First-principles data

P4mm BaTiO3(001) slab between two IrO2-terminated SrIrO3(001) electrodes held at the same potential, 17 cation planes thick, ending in BaO, cubic perovskite SrIrO3 strained to fit the film, abrupt single-domain model, at the interface that the polarization points away from; r2SCAN+rVV10 (remark: not checked against measurements); areal density of contacts from the film's Ba to the electrode's Ir: 25.4 per nm²; shortest length of contacts from the film's Ba to the electrode's Ir: 3.44 Å; mean length of contacts from the film's Ba to the electrode's Ir: 3.44 Å; areal density of contacts from the film's Ba to the electrode's Sr: 6.4 per nm²; shortest length of contacts from the film's Ba to the electrode's Sr: 3.99 Å; mean length of contacts from the film's Ba to the electrode's Sr: 3.99 Å
polar tetragonal (P4mm) BaTiO3(001) slab between the (001) faces of two short-circuited iridium electrodes, 17 cation planes thick, ending in BaO, fcc Ir strained to fit the film, abrupt single-domain model, at the interface that the polarization points toward; r2SCAN+rVV10 (remark: not checked against measurements); areal density of contacts from the film's Ba to the electrode's Ir: 31.8 per nm²; shortest length of contacts from the film's Ba to the electrode's Ir: 3.25 Å; mean length of contacts from the film's Ba to the electrode's Ir: 4.06 Å